DFT results

hexagonal Rb2Mo3O9(SeO3) in P6_3, (10-10) face, terminated by half a plane of O, with half a plane of O and O beneath
functional: r²SCAN
outward displacement of the outermost O atoms relative to the slab centre: -0.39 angstrom

tetragonal Sc2RuZn2(101) slab in I4/mmm, Sc-terminated, with Zn beneath
functional: r²SCAN
outward displacement of the outermost Sc atoms relative to the slab centre: 0.00 angstrom

tetragonal MgGa2SiN4 in I-42m, Li dopant on a Mg site
functional: r²SCAN with HSE06 band edges
remark: further charges may be stable
ZPL energy for electron capture by the 0 charge state: 3.15 eV
relaxation energy for electron capture in charge state 0: 0.77 eV
mean phonon energy ħω for electron capture at q = 0: 69 meV
lower bound on the Huang–Rhys factor S for electron capture in charge state 0: 11.2
classical ΔEb for nonradiative electron capture at charge 0: 1.82 eV
emission maximum assuming radiative electron capture by a center of charge 0: 2.37 eV

AgGaSe2 in Pmn21, (010) surface, ending in Se over Ag
functional: r²SCAN+rVV10
E_surf: 0.37 J/m^2

β-Ga2O3, In-Li pair (In_Ga–Li_Ga)
functional: r²SCAN
remark: the host may rearrange around In_Ga–Li_Ga(+2); the host may rearrange around In_Ga–Li_Ga(+1)
transition level ε(2+/+) measured from the VBM: -0.52 eV

tetragonal BaSr2F6 in I4/mmm, S dopant on a F site, Wyckoff position 4d (0, 0.5, 0.25)
functional: r²SCAN with HSE06 band edges
remark: further charges may be stable
unpaired-spin count for q = +3: 0.00
unpaired-spin count for q = +2: 1
unpaired-spin count for q = +1: 0.00
unpaired-spin count for q = 0: 1
unpaired-spin count for q = -1: 0.00

tetragonal Ti3Te(110) slab in I-4, Ti-terminated, with Ti and Ti beneath
functional: r²SCAN
outward displacement of the outermost Ti atoms relative to the slab centre: -0.48 angstrom

CaAs in P-62m, interstitial H, in the growth that favours it most
functional: r²SCAN+rVV10 with HSE06 band edges
formation energy E_f of the defect with charge +1 for a Fermi level at the top of the valence band: 1.28 eV
formation energy E_f of the defect with charge 0 for a Fermi level at the top of the valence band: 0.81 eV
formation energy E_f of the defect with charge -1 for a Fermi level at the top of the valence band: 0.86 eV

MgAs4 in P41212, Ge on As's site, site 8b at 0.07 0.68 0.8, in the growth that favours it most
functional: r²SCAN with HSE06 band edges
energy of defect formation with the Fermi level at the gap centre: 0.42 eV

cubic Sr6HfO8(210) slab in Fm-3m, O-terminated, with 2 Sr (out of Sr4O2) and O beneath, from the bulk band edges
functional: HSE06
valence band maximum below the vacuum level: 4.76 eV

cubic KTl2MoF6(110) slab in Fm-3m, terminated by 2 F, with KTl2MoF2 beneath
functional: r²SCAN+U
E − E_VBM of occupied surface states: 0.15 eV
mean in-plane tensile surface stress: 0.5 N/m

rhombohedral TiMoC2(0001) slab in R-3m, terminated by half a plane of Ti, with C beneath
functional: r²SCAN
mean in-plane tensile surface stress: 0.4 N/m

orthorhombic CsTmZnTe3 in Cmcm, Tm antisite on the Cs site, growth conditions most conducive to defect formation
functional: r²SCAN+rVV10 with HSE06 band edges
remark: further charges may be stable
formation energy E_f of the defect with charge +2 for a Fermi level at the top of the valence band: 0.25 eV
formation energy E_f of the defect with charge +1 for a Fermi level at the top of the valence band: 1.49 eV
formation energy E_f of the defect with charge 0 for a Fermi level at the top of the valence band: 3.08 eV

FeSe2 in Cmce
functional: r²SCAN+rVV10
energy of exfoliation: 22.7 meV/Å²
energy cost per atom of exfoliating a layer: 78 meV atom⁻¹
E_exf (lower-energy stacking): 23.6 meV/Å²
monolayer DOS at EF: 0.54 per eV per atom
Φ_monolayer: 5.24 eV

α-quartz GeO2, C diffusing interstitially, q = +4
functional: HSE06
remark: r2SCAN's barrier changed by +0.40 eV from the smaller supercell to the larger, so it may not be converged in the cell's size; In r2SCAN a form with the displaced host atom further from the guest, or the host further rearranged, lies up to 0.3 eV below the lowest compact form; r2SCAN's value in the smaller cell, where this and the later corrections are taken, differs from the larger cell's by 0.40 eV; this method missed its lab check
energy barrier for migration in three dimensions: 1.59 eV

tetragonal YFeRh4Ga2(001) slab in P4/mmm, YGa-terminated, with 2 Rh beneath
functional: r²SCAN
work function φ: 3.18 eV